Crystal & Space group & Case & Method & Remark & Result \\
\hline
the gas-phase protolysis RhCl3 + H2O2 → Rh(OOH)Cl2 + HCl & - & - & PBE0-D3(BJ)//ωB97X-D3(BJ) & the same calculation in ωB97M-V missed its lab check on transition metals' reaction enthalpies; a ground state's spin is unsure & ΔH of reaction at 298 K -3.6 kJ mol⁻¹ \\
zircon-type ZrSiO$_4$ & - & $\mathrm{V_{Si}}$–$\mathrm{V_{O}}$, charge -1, spin 1/2, about C1 symmetry, nucleus: Zr with 8 O at 1.92 to 2.38 Å, 4.51 Å from the atom with the most spin & PBEsol on HSE06 geometries & this charge is never the stable one; the sign means little, as η is near 1 & ⁹¹Zr quadrupole coupling constant C$_Q$ 41.8 MHz \\
Au & Fm$\bar{3}$m & Au vacancy hopping, matrix self-diffusion & RPBE on r²SCAN geometries & - & Q with thermal equilibrium vacancies 0.77 eV \\
amorphous In$_2$O$_3$ (a-In$_2$O$_3$) & - & O atom (bonded to 4 In; 3.86 Å from the defect) at an O vacancy (charge +2; the missing O was bonded to 4 In; nearest metals In at 2.2 Å, In at 2.6 Å, In at 2.7 Å, In at 2.8 Å and In at 3.6 Å) & LAK on r²SCAN geometries & such values missed their lab check; a learned potential made the glass; includes a lasting rearrangement of the glass & nuclear quadrupole coupling constant C_Q of ¹⁷O -1.86 MHz \\
the gas-phase protolysis Cu(iPr-amd) + H2O2 → Cu(OOH) + HiPr-amd & - & HiPr-amd: N,N'-diisopropylacetamidine, iPr-amd: N,N'-diisopropylacetamidinate & collision-limit rate theory on ωB97M-V//ωB97X-D3(BJ) & this method missed its lab check on rates; no saddle was found, and the real rate may be far lower; the pair may be trapped as a complex & log10 rate constant (upper bound, cm3 molecule-1 s-1, 100 °C, high-P limit) -14.3; log10 rate constant (upper bound, cm3 molecule-1 s-1, 200 °C, high-P limit) -12.9; log10 rate constant (upper bound, cm3 molecule-1 s-1, 300 °C, high-P limit) -11.9; log10 rate constant (upper bound, cm3 molecule-1 s-1, 400 °C, high-P limit) -11.3 \\
4H-SiC & P63mc & B on C's site next to Sc on Si's site, 4H polytype, charge -1, spin 1/2, on the hexagonal site of C and the quasi-cubic site of Si, about Cs symmetry, nucleus: Si with 4 C at 1.86 to 1.89 Å, 4.52 Å from the atom with the most spin, mean of 2 alike & PBEsol on HSE06 geometries & - & spin density integrated over the atom's Voronoi cell 0.012 electrons \\
HF$_2$⁻-induced splitting of the Si–Si linkage in SiHF$_2$-SiH$_3$ (a molecular model of silicon) in water with NH$_4$⁺ present & - & 1 M pre-complexed etchant, +3 explicit H2O, associative route & LC-ωPBE-D3(BJ)/SMD//B3LYP-D4 & this method missed its lab check; the change with temperature is unreliable & log10 of the per-bond transition state theory rate in s⁻¹ at 80 °C with 1 M preformed etchant complex -0.4 \\
gas-phase ion-pair formation e⁻ + IrCp(CO)(NCMe) → IrCp(NCMe)⁻ + CO⁺ + e⁻ & - & NCMe: acetonitrile & ωB97M-V//ωB97X-D3(BJ) & not checked against measurements & thermodynamic threshold energy at 0 K 15.17 eV \\
non-crystalline In–Ga–Zn oxide with [In]:[Ga]:[Zn] = 1:3:6 & - & In atom (bonded to 5 O; 2.79 Å from the defect) at interstitial H (charge -1; as H on metal; nearest metals Zn at 1.7 Å, Ga at 1.9 Å, Ga at 2.8 Å, In at 2.8 Å and Zn at 2.9 Å) & r2SCAN & not checked against measurements; a learned potential made the glass; usually not the lowest form at this charge; without the cell's charged background, about 0.2 eV higher per unit of positive charge; with the core hole its sign may differ & In 1s binding energy shift in the initial-state approximation, relative to the In mean in the pristine film -0.09 eV; In 1s binding energy shift in the initial-state approximation, relative to the same atom without the defect 0.14 eV \\
amorphous Ga-Zn oxide (Ga:Zn = 2:1) & - & Zn atom (bonded to 6 O at 1.98 to 2.47 Å), defect-free, quenched sample 3 & LAK on r²SCAN geometries & such values missed their lab check; a learned potential made the glass & QCC C_Q for Zn-67 19.9 MHz \\
theta-Al$_2$O$_3$ & - & $\mathrm{Mg_{Al}}$–$\mathrm{Hf_{Al}}$, most stable configuration of each charge state & HSE06 & the supercell may bias an open shell's anisotropy; not checked against measurements & dE_f/dε_∥ ((001) biaxial strain, tension positive, charge state +1, E$_F$ = E$_{VBM}$) -327 meV/%; ∂E$_{form}$/∂ε for [100] uniaxial loading with free lateral relaxation, tensile strain positive, charge +1, Fermi energy at the VBM -81 meV/% \\
amorphous In-Ga-Zn oxide (In:Ga:Zn = 1:1:2) & - & O atom (bonded to 1 In, 1 Ga and 2 Zn; 3.51 Å from the defect) at interstitial H (charge +1; as a hydroxyl; nearest metals Zn at 2.3 Å, Zn at 2.4 Å, Ga at 2.8 Å, Zn at 3.1 Å and Ga at 3.2 Å) & LAK on r²SCAN geometries & such values missed their lab check; a learned potential made the glass & nuclear quadrupole coupling constant C_Q of ¹⁷O 3.78 MHz \\
(0001)-oriented wurtzite Zn$_{0.67}$Mg$_{0.33}$O between short-circuited hafnium-terminated HfN(111) electrodes & - & thickness: 8 cation planes, alloy ordering: zigzag chains of the minority cation, electrodes: B1 HfN strained to the film, domain state: single & r²SCAN+rVV10 & not checked against measurements & mean out-of-plane polar cation–anion off-centring in the bulk material 0.61 angstrom \\
Ga7AlAs8 & F-43m & Ba on Ga's site, an ordered alloy, on the 24g site with 4 As neighbours at a mean 2.46 Å, with the pure elements as reservoirs & r²SCAN with HSE06 band edges & not converged with the cell's size; not checked against measurements & formation energy (E$_F$ = E$_g$/2) 1.48 eV; preferred defect charge q with the electron chemical potential at mid-gap -1 e \\
diamond cubic Si & Fd-3m & Pt on Si's site next to Te on Si's site, charge +1, spin 1/2, about Cs symmetry, nucleus: Si with 4 Si at 2.34 to 2.36 Å, 5.92 Å from the atom with the most spin & PBEsol on HSE06 geometries & rough, as it's sensitive to the k-mesh; the isotropic part lacks core polarization & Fermi-contact hyperfine coupling a for silicon-29 -5.44 MHz; axial component b of the ²⁹Si hyperfine tensor (A∥ = a + 2b) -2.18 MHz \\
non-crystalline In–Ga–Zn oxide with [In]:[Ga]:[Zn] = 1:2:1 & - & Ga atom (bonded to 4 O at 1.82 to 1.85 Å) (the higher in coupling of 2 such), non-defective cell, melt-quench realization 6 & r²SCAN with semicore states & such values missed their lab check; a learned potential made the glass & gallium-71 quadrupolar coupling C_Q 19.9 MHz \\